{"compound": "Ba₇Ge₆", "space_group": "Pnma", "system": "(001) slab, terminated by 6 Ba over Ge, Ge and BaGe₂", "method": "r2SCAN", "surface energy [J/m²]": 0.65}